Simulation summary

compound	symmetry	case	theory	remark	result
a Ga dangling bond (backed by three N) near the interface of SiO2 on GaN(1-100)	-	0.7 Å into the GaN from interface 2, total charge 0, reaction: Ga• + HF → Ga-F + H	r2SCAN + harmonic transition-state theory	one path at one site in one model; an end point may not be fully relaxed; more than one step, with one saddle converged; only H's modes are counted; no tunnelling; not checked against measurements	KIE (k_H/k_D) of the forward reaction at 125 °C 7.7; KIE (k_H/k_D) of the forward reaction at 400 °C 3.3; deuterium kinetic isotope effect (k_H/k_D) for the backward reaction at 125 °C 1.5; deuterium kinetic isotope effect (k_H/k_D) for the backward reaction at 400 °C 1.4
monoclinic HfO2	-	(H_i + Y_Hf) complex, overall spin moment 0 μB when the defect charge is 0, 1 μB when it is -1	DD-r2SCAN + one-dimensional multiphonon theory with HSE06 coupling	one charge is never the lowest (negative U); from an extrapolated curve; such values missed their lab check badly, and real capture can be far faster	σ_n (direct multiphonon, 300 K, q = 0) 2.2e-14 cm²
regular C-C bond with added H and OH near the interface of SiO2 on the polar faces of 4H-SiC (model 4)	-	1.1 Å deep in 4H-SiC, interface 1, Si-face (0001) 4H-SiC/SiO2	HISS	one site in one model; a lower structure may be missing; the defect moves or rebonds away from this site; its depth differs with its charge; not checked against measurements	binding energy (positive if bound) relative to a free H atom and a free OH radical (charge -2 before and after) 6.27 eV; binding energy (positive if bound) relative to a free H atom and a free OH radical (Fermi level at the CBM of 4H-SiC) 4.75 eV
CuCl(110) surface	-	reaction Cu(PMe3)* + Cl* → Cu vacancy + CuCl(PMe3)(g) at a top Cu atom (originally bonded to 3 Cl), A = 1.60 nm² per surface cell	r2SCAN+rVV10	not checked against measurements; the whole slab distorted, so it may not be the real surface	E_des(etch product) 2.02 eV
Ge(110) with one H bonded to every outermost Ge atom	-	etch step (*Ge)(*GeH)GeF2 + F(g) → (*GeH)GeF3 + *Ge• (F• breaking the Ge-Ge back bond; once the site has reacted with 1 HF), A = 1.36 nm² per surface cell	r2SCAN+rVV10	this method missed its lab check on barriers; no saddle was found; semilocal DFT tends to lower or remove radicals' barriers	barrier height measured from the initial state of the reaction path 0.00 eV
(101) face of alpha-cristobalite SiO2 carrying 4.9 hydroxyls per square nanometre as single silanols	-	Ta atom (in C6H20N4Ta; bonded to 4 N, and to O of the surface) of the adsorbed product of the step O-Ta(NMe2)4* + NH3 → O-Ta(NH2)(NMe2)3* + HNMe2 (earlier: Ta(NMe2)5 binds at O-H and loses NMe2 as HNMe2), 0.61 nm⁻² coverage	r2SCAN+rVV10	the product may have lower forms	min. Ta-N bond distance 1.98 angstrom; longest Ta–N bond length 2.03 angstrom; Ta(adsorbate)-O(surface) bond distance 1.98 angstrom; height h above the top non-H atom of the adsorbate-free slab 2.0 angstrom
(10-10) face of beta-Si3N4 carrying 4.5 NH2 sites and 4.5 NH sites per nm²	-	band of the symmetric C-H stretch of CH3 bonded to N (the lower in wavenumber of 2 such; one mode per cell) at the reacting site after the step N-H* + Hf(NMe2)4 → N-Hf(NMe2)3* + HNMe2, A_cell = 1.3 nm²	r2SCAN+rVV10	the product may have lower forms	average length of the bonds undergoing the stretching vibration 1.108 angstrom; Cartesian force constant of the bonded pair projected onto the bond axis 25.4 eV/Å²
bare GaN(10-10)	-	F atom (bonded to Xe, and to Ga of the surface) of intact adsorbed XeF2, coverage 1.01 per nm²	r2SCAN+rVV10	at best metastable, as a reacted form is lower	d_F-Xe 2.21 angstrom; F(adsorbate)-Ga(surface) bond distance 1.95 angstrom; height h above the top non-H atom of the adsorbate-free slab 1.7 angstrom
the reaction Zr(CH3O)(MeCp)* → Zr(CH3O)* + (MeCp)* on Al-terminated D023-ZrAl3(110)	-	-	rev-vdW-DF2	DFT didn't follow the whole path; the saddle is mainly another motion than the bond's breaking	breaking Zr-C bond distance at the TS 3.66 angstrom; transition-state imaginary-mode wavenumber with immobile slab atoms, sign dropped 39 cm⁻¹; Bader charge on the adsorbate in the transition state (net) 0.02 e; ZPE correction to E_a,fwd -0.07 eV
NiCl adsorbed on Ni-terminated δ-Ni2Si(100) (axes b < a < c) precovered with 11.5 H per nm²	-	lateral cell area: 1.05 nm²	rev-vdW-DF2	this method missed its lab check on clean surfaces	formation energy referenced to solid Ni and gas-phase HCl and H2 -1.10 eV; ΔE_ads relative to the clean surface (positive = weaker adsorption) 0.25 eV
α-Al2O3	R-3c	Si on Al's site next to interstitial H, net spin 0 μB at charge +2 and 1 μB at charge +1	HISS	it has rearranged away from the named sites; one charge is never the lowest (negative U); the pair isn't bound at some charges; from an extrapolated curve; such values missed their lab check	energy released on relaxing charge state +1 from the equilibrium geometry of charge state +2 to its own 4.60 eV
rhombohedral TiBaO3	-	Sn_Ti, atoms exchanged with reservoirs of the pure elements	HSE06	a hybrid suits this metal reservoir poorly; not checked against measurements	ΔH_f (E_F = E_VBM + E_g/2) 4.94 eV; most stable charge state with the Fermi level at midgap 0.00 e; E_f(q = 0, E_F = E_VBM) 4.94 eV
Si3Ge (space group P-4m2) in which As replaces 0.521% of the Si atoms (1.9×10²⁰ cm⁻³)	-	ordered-alloy crystal, periodically repeated neutral dopant, C2v site next to 2 Si and 2 Ge, fixed undoped r2SCAN cell	r2SCAN	not checked against measurements; another form is close in energy, and other methods may prefer it	mean radius R_1 of the first coordination shell of As 2.455 angstrom; shortest distance from As to an atom in its first coordination shell 2.425 angstrom; max. As NN distance 2.485 angstrom; displacement of the As atom from its ideal lattice site 0.00 angstrom; mean NN distance d_NN of the replaced atom (undoped host) 2.379 angstrom
CH3CHCH2* → CH3CHCH* + H* on Ir(100)	-	-	rev-vdW-DF2	this method missed its lab check	activation energy (E_a) relative to the adsorbed reactant state 0.35 eV; apparent activation energy relative to the gas-phase reactant -1.34 eV
NH3(ads) → NH2(ads) + H(ads) on acetylacetonate-covered Rh(211) (1.7 ligands/nm²)	-	1.78 nm² cell, acac: acetylacetonate	RPBE//rev-vdW-DF2	the clean surface's cell may differ in width	transition-state destabilisation relative to the clean surface, both energies referenced to the gas (positive = less stable) 0.13 eV
AlCo	Pm-3m	Br_i, lowest-energy site, Br coordinated by 4 Co and 2 Al, relative to gas-phase Br2	r2SCAN+rVV10 on rescaled r2SCAN geometries	not checked against measurements; run without spin, though r2SCAN would give the crystal moments; the small cell strains the interstitial, raising its energy	heat of solution without zero-point correction 10.40 eV; energy of solution corrected for zero-point vibrations using r2SCAN frequencies 10.44 eV
TaP	I41md	freestanding 0.57 nm (001) film, 4-atomic-layer slab, asymmetric termination, ordered H adsorption on the Ta-terminated top side at a coverage of 9 × 10¹⁴ atoms/cm²	RPBE on rescaled r2SCAN geometries	the relaxation wasn't fully converged; functionals differ widely on its moments; another spin state competes	highest atom-resolved magnetic moment 0.00 Bohr magnetons
all-amorphous Al2O3-on-In3GaZn2O8 stack	-	Al atom (bonded to 4 O at 1.78 to 1.89 Å; 1.9 Å from the defect's centre; 2.9 Å into the amorphous Al2O3 from the interface) at an O vacancy (charge 0; 3.3 Å into the amorphous Al2O3 from the interface) in a stack	PBEsol ΔSCF on HSE06 geometries	atoms' shifts narrowly missed their lab check; one small model of the interface; the frozen core made Al's shifts 12% off in test molecules	E_B(Al 2p, with defect) − E_B(Al 2p, same atom without defect) -0.50 eV; ΔE_B^initial(Al 2p) vs. the same atom without the defect 0.06 eV; ΔE_B^final(Al 2p), screening term only, vs. the same atom without the defect -0.56 eV
Mo	Im-3m	W-F pair (W on Mo's site and F off-centre on a vacant Mo site), 108-site supercell, 2.35 Å apart, on lattice sites 2.73 Å apart, sharing 1 host neighbour, F beside 4 Mo	r2SCAN	-	V_rel(pair) − ΣV_rel(isolated defects) -0.1 Å³; maximum host-atom displacement 0.07 angstrom; Bader charge on W -0.03 e; d_min(W-Mo) 2.66 angstrom; W off-site displacement 0.07 angstrom; Bader charge on F -0.80 e
Sc-substituted perovskite SrZrO3 (1 Sc_Zr + 1 H_i per 8 f.u.)	-	most favorable arrangement found, cell and ions relaxed, space group P1, pseudo-cubic axes with a ≤ b ≤ c, monodomain fixed-strain response at 0 K	PBEsol	the same calculation in r2SCAN+rVV10 missed its lab check; the cell is polar, so this may be a frozen ferroelectric's response	average static permittivity ⟨ε_s⟩ 34.4; static dielectric constant ε_0 in the a direction 30.8; static permittivity ε_b 33.5; static dielectric constant along c 38.8
aqueous Si–Si bond cleavage in SiH(OH)2-SiH3 (a cluster model of silicon) by H2O with the assistance of H3PO4	-	1 M etchant, +3 explicit H2O, direct reaction, no adduct formed	LC-ωPBE-D3(BJ)/SMD//B3LYP-D4	this method missed its lab check	Gibbs free energy of the reactant complex relative to the separated reactants at 25 °C 23.4 kJ/mol; Gibbs free energy of the transition state (Si–O formation, Si–Si cleavage and 2 H transfers) relative to the separated reactants at 25 °C 116.3 kJ/mol; Gibbs energy ΔG of the post-reactive complex relative to the reactants at infinite separation (25 °C) -85.1 kJ/mol
otherwise hydrogen-covered silicon (001)-(2×1) surface with SB steps in the rebonded configuration	-	reaction SiCl4(g) → SiCl3* + Cl* (dissociative adsorption) at two neighbouring rebonded atoms at a step's foot (bare Si and bare Si), lateral cell area of 4.73 nm²	r2SCAN+rVV10	-	Si-Si bond length of the newly formed bond in the product 2.33 angstrom; formed Cl-Si bond length in the final state (FS) 2.08 angstrom
4H-SiC	-	(C_i + S_C) complex, at the h site of C, total magnetic moment 1 μ_B for q = +1 and 0 μ_B for q = 0, metastable configuration for q = 0	HSE06	-	mass-weighted structural difference ΔQ = (Σ m_i ΔR_i²)^½ between charge states +1 and 0 1.81 amu^½ Å; largest atom displacement on changing charge state, +1/0 0.25 angstrom
amorphous ternary oxide containing gallium and zinc in a mole ratio of 1 to 1	-	O atom (bonded to 2 Ga and 1 Zn; 3.90 Å from the defect) at interstitial H (charge +1; as a hydroxyl; nearest metals Ga at 2.4 Å, Ga at 2.5 Å, Zn at 2.8 Å, Zn at 2.8 Å and Ga at 3.0 Å)	LAK on r2SCAN geometries	such values missed their lab check; a learned potential made the glass	NQCC C_Q for ¹⁷O 3.79 MHz